formula	symmetry	system	functional	remark	ionization potential (IP) [eV]	experiment
Mo3S5Te	-	neutral sulfur vacancy (VS) (site 4 of 5) in a sheet, supercell size: 27 atoms	MS0	doubtful	5.39	-
tetragonal AgZnVO4(100) surface	I-4, #82	film thickness 10.1 Å	HISS	-	8.56	-
CdCoOS	-	(100) surface slab, thickness: approx. 11 Å, indexing: ordered cell, substitution: Zn for outermost Cd	DFT-HSE06	-	6.14	-
tetragonal AlN(110) surface	P42/mnm, #136	film thickness 16.8 Å	DFT-r2SCAN	-	5.81	AlN (P63mc): ionisation energy 9.5 eV (air-exposed epitaxial film, unchanged after sputter and anneal, synchrotron ARUPS)
Rb4KF5	I4/mmm	(100) surface, 7.9 Å film	DFT-HSE06	-	6.75	-
tetragonal CsRb4Br5(110) surface	I4/mmm, #139	film thickness 13.9 Å	DFT-PBEsol	-	5.73	-
LiCaAs	-	(001) surface slab, roughly 8 Å in thickness, outermost Ca sites occupied by Ba	DFT-PBEsol	-	1.90	-
monoclinic Mg3SSe2(010) surface	Cc, #9	film thickness 18.6 Å	DFT-r2SCAN	-	6.41	-
monoclinic CsAuSe2S(001) surface	C2/c, #15	film thickness 3.5 Å	DFT-PBEsol	-	4.92	-
BiSb3SeTe5	-	neutral tellurium vacancy (VTe) (site 2 of 5) in a sheet, supercell size: 20 atoms	HSE06@PBE	doubtful	4.50	-
monoclinic CaTlBr3	P21/m, #11	2D form, number of layers: 2	DFT-r2SCAN	-	6.63	-
tetragonal MgHg4STe4(100) surface	I-4m2, #119	film thickness 9.1 Å	r2SCAN+D3(BJ)-ATM	-	5.35	-
monoclinic Bi2InO4F(010) surface	C2/m, #12	film thickness 6.8 Å	vdW-DF-cx	-	5.95	-
monoclinic ZrGeO4(010) surface	P21/c, #14	film thickness 9.3 Å	DFT-PBEsol	-	7.62	-
tetragonal CdSn4Te5(100) surface	I4/m, #87	film thickness 9.8 Å	DFT-r2SCAN	-	4.19	-
Li2PtF6	P42/mnm	(100) surface, 7.0 Å film	mTASK	-	7.83	-
CsTiSeS2	P-1	(100) surface, 10.8 Å film	HSEsol+SOC	-	5.50	-
triclinic SbBO3	P-1, #2	2D form, number of layers: 1	r2SCAN+D3(BJ)	-	6.14	-
trigonal MgCd3STe3(11-20) surface	P3m1, #156	film thickness 11.1 Å	DFT-HSE06	-	5.83	-
rutile MgF2(110) surface	-	film thickness 16.4 Å	AM05	-	8.48	-
Sb4SSeTe4	-	neutral tellurium vacancy (VTe) (site 1 of 4) in a sheet, supercell size: 20 atoms	DFT-PBEsol	doubtful	4.47	-
KIrSe2	R-3m	(11-20) surface, 11.6 Å film	DFT-PBEsol	-	3.60	-
rhombohedral CsBiSTe(11-20) surface	R3m, #160	film thickness 13.0 Å	DFT-HSE06	-	4.49	-
tetragonal LiYS2(101) surface	I41/amd, #141	film thickness 9.7 Å	DFT-HSE06	-	6.51	-
monoclinic SnGe3(100) surface	C2, #5	4.2 Å slab, dangling bonds saturated with H	DFT-PBEsol	-	4.88	-
orthorhombic Pb5SSe2Te2(010) surface	Immm, #71	film thickness 9.3 Å	DFT-HSE06	-	4.66	-
GaBN2	P3m1	(11-20) surface, 8.6 Å film	mTASK	-	4.94	-
Lu2ZrO5	-	(001) film, about 11 Å thick (on the ordered crystal's own axes)	vdW-DF2	-	4.92	-
rhombohedral Cd5SSe3Te(11-20) surface	R3m, #160	film thickness 4.3 Å	DFT-r2SCAN	-	5.94	-
monoclinic ZrPt2S6	C2/m, #12	2D form, number of layers: 1	DFT (LDA)	-	6.19	-
monoclinic Ge2STe(010) surface	P21/m, #11	film thickness 8.0 Å	DFT-PBEsol	-	4.61	-
orthorhombic KCNS(010) surface	-	film thickness 6.6 Å	DFT-PBEsol	-	6.17	-